First-principles data

HSEsol predicts that Fe4PdPt3 (I4/mmm) has a volume of 13.7 Å³/atom.